Formula  Space group  Method  Remark  Formation energy from the elements [eV atom⁻¹]  lab value
Co4Fe5Pd  P4/mmm  SevenNet-0 (machine-learned potential)  doubtful: it relaxed to a cell whose proportions differ from the given one's by over 8%  -0.05  -
AlAs5In5Sb  Pm  PBE+D3(BJ)  doubtful: it includes the strain energy of another functional's geometry  -0.16  -
In9Lu2Sc  P-3m1  MS2  doubtful: it includes the strain energy of another functional's geometry  -0.39  -
Li2NbRh4Sc  R-3m  PBE  -  -0.54  -
C2CrTa  R-3m  LDA  doubtful: it includes the strain energy of another functional's geometry  -0.20  -
In4La3Sc  I4mm  PBEsol  -  -0.49  -
Ta2NbAl9  Fmmm  r2SCAN  doubtful: it includes the strain energy of another functional's geometry  -0.41  -
Mn2CrO4  C2/c  vdW-DF-cx  -  -1.85  -
rocksalt GeS  -  PBEsol  -  -0.30  GeS (Pnma): formation enthalpy = -69 kJ/mol (298 K)
Hg3S3SnTe  Pmm2  rev-vdW-DF2  -  -0.16  -
CO8Si3  C2  PBE  doubtful: it includes the strain energy of another functional's geometry  -2.28  -
Ti2TaAlC2  P63/mmc  PET-OMat-S (machine-learned potential)  -  -0.78  -
Li2NbS6Ta  R-3  PBEsol  -  -0.98  -
AlFeLa2O6  P4/mmm  r2SCAN  doubtful  -3.14  -
MgSnN2  P3m1  r2SCAN  -  -0.37  -
O7Ta2Zn2  Fd-3m  MACE-MPA-0 (machine-learned potential)  -  -2.33  -
Ag2CdSe4Si  I-4  PBE+D3(BJ)  -  -0.30  -
GeInGaS4  I-4m2  PET-MAD-S 1.6 (machine-learned potential)  -  -0.45  -
AgHgAsO3  Cc  r2SCAN  -  -0.69  -
SrBF4I  F-43m  PET-MAD-S 1.6 (machine-learned potential)  -  -3.04  -
K2BrI  P4/mmm  BLYP  -  -1.90  -
HoV2Fe10  Immm  PBE  -  -0.08  -
Nb3ReS4Se4  P3m1  LDA  doubtful: it includes the strain energy of another functional's geometry  -0.89  -
L12 Ag3In  Pm-3m  LDA  -  -0.06  -